First-principles data

r2SCAN with HSE06 band edges gives Li substituting for Sr in SrSi<sub>7</sub>P<sub>10</sub> in P1 a unpaired electrons (charge +1) of 0.00, a unpaired electrons (charge 0) of 1 and a unpaired electrons (charge -1) of 0.00.
r²SCAN predicts that a (10-10) slab of Fe<sub>3</sub>GaGe<sub>2</sub> in P6/mmm (terminated by a half layer of FeGa over Ge) has an outer atoms move out from slab middle (Fe) of -0.11 Å and an outer atoms move out from slab middle (Ga) of 0.08 Å.
r2SCAN+rVV10 predicts that a disordered solid solution of In<sub>2</sub>Se<sub>2.778</sub>O<sub>0.222</sub> in P6<sub>1</sub> has a mean nearest neighbour distances (In–Se) of 2.67 Å and a mean nearest neighbour distances (In–O) of 2.14 Å.
HSE06 predicts that Gd<sub>2</sub>PbAt<sub>2</sub> in P-3m1 has a calculated layer band gap of 0.43 eV.
r²SCAN gives the (001) surface of SrAgSF in P4/nmm (ending in half a plane of Ag over S) a surface energy of 0.9 J/m².
r2SCAN+rVV10 gives C<sub>10</sub>H<sub>14</sub>Cd<sub>2</sub>Cl<sub>4</sub>CuN<sub>4</sub>O<sub>8</sub> in P-1 a layer spacing in the crystal of 5.44 Å and a shortest contact between layers of 1.80 Å.
r²SCAN predicts that diffusion of interstitial Cl in rhombohedral lithium metatantalate (charge state +1) (remark: this method missed its lab check) has a migration barrier (in all three dimensions) of 0.92 eV.
r2SCAN with HSE06 band edges gives the H interstitial in C40 chromium disilicide a unpaired electrons (charge +1) of 0.00 and a unpaired electrons (charge 0) of 1.
HSE06 predicts that P substituting for Si in Ho<sub>2</sub>Si<sub>4</sub>CN<sub>6</sub> in P2<sub>1</sub>/c (site multiplicity 4, Wyckoff letter e, coordinates 0.5 0.52 0.25) (remark: 4f levels left out) has a transition level above valence band (+1/-1) of 4.04 eV and a transition level below conduction band (+1/-1) of 0.38 eV.
r²SCAN predicts that the (110) surface of CuTaO3 in C2/m (ending in O over O and Cu, from the bulk band edges) has an electron affinity of 4.1 eV.
r2SCAN+rVV10 with HSE06 band edges predicts that Se on Tl's site in Tl2GeSe3 in P-1 (site 2i at 0.11 0.44 0.33) has a transition level above valence band (+1/-1) of 0.65 eV and a transition level below conduction band (+1/-1) of 0.94 eV.
r2SCAN+U predicts that the (011) surface of AgMnPO4 in P-1 (ending in 2 O over 2 O and Ag2MnP2, from the bulk band edges) has an ionization energy of 5.8 eV.
r²SCAN gives N on O's site next to Sn on Zn's site in wurtzite ZnO in P63mc a lowest energy found relative to the nearest pair (charge +1, 3.23 Å apart) of 0.41 eV, a lowest energy found relative to the nearest pair (charge +1, 3.79 Å apart) of 0.93 eV and a lowest energy found relative to the nearest pair (charge +1, 4.57 Å apart) of 1.03 eV.
r2SCAN+U gives a disordered solid solution of Ni<sub>0.25</sub>Zn<sub>0.75</sub>CO<sub>3</sub> in R-3c a volume of 9 Å³ per atom.
r²SCAN gives a (010) slab of Ti<sub>3</sub>SnC in Cmcm (terminated by Sn over 2 Ti) a tensile surface stress averaged over directions of 2.3 N/m.
r²SCAN predicts that a (010) slab of monoclinic dicopper tin trisulfide (terminated by CuSnS<sub>2</sub> over CuSnS<sub>2</sub>) has a work function of 5.2 eV.
HSE06 gives Si on Ga's site in BaGa4O7 in Pmn21 (site 4b at 0.12 0.68 0.5) a transition level above valence band (+1/0) of 4.55 eV and a transition level below conduction band (+1/0) of 0.03 eV.
HSE06 predicts that a native S interstitial in AgCuAl<sub>2</sub>S<sub>4</sub> in I-42m has a transition level above valence band (+1/0) of 0.31 eV, a transition level below conduction band (+1/0) of 2.26 eV, a transition level above valence band (0/-2) of 1.99 eV and a transition level below conduction band (0/-2) of 0.59 eV.
HSE06 predicts that Ca<sub>2</sub>SCl<sub>2</sub> in R-3m has a calculated layer band gap of 4.91 eV.
r2SCAN with HSE06 band edges predicts that F on O's site in RbZn4(BO3)3 in P2/c (site 4g at 0.04 0.25 0.89, in the growth that favours it most) (remark: further charges may be stable) has a formation energy with Fermi level at valence band top (charge +1) of -1.94 eV and a formation energy with Fermi level at valence band top (charge -1) of 5.74 eV.
HSE06 predicts that the (101) surface of AgAl5Se8 in P-42m (ending in Se over Se and 2 Al, from the bulk band edges) has an ionization energy of 6.1 eV.
r2SCAN+rVV10 gives a (100) slab of C<sub>3</sub>H<sub>8</sub>Cl<sub>5</sub>N<sub>2</sub>NaO<sub>2</sub>Os in P-1 (terminated by Cl (out of H<sub>2</sub>ClO) over H<sub>2</sub>O (out of H<sub>2</sub>ClO) and Cl) a surface energy of 0.3 J/m².
r2SCAN with HSE06 band edges gives C substituting for O in wollastonite (monocalcium silicate) in P-1 (2i site at (0.27, 0.32, 0.28), under the growth conditions most favorable for the defect) a formation energy with Fermi level in mid gap of 3.85 eV.
r²SCAN predicts that a (001) slab of SrZr(PO<sub>4</sub>)<sub>2</sub> in P-1 (terminated by 2 O over P) has a surface energy of 0.6 J/m².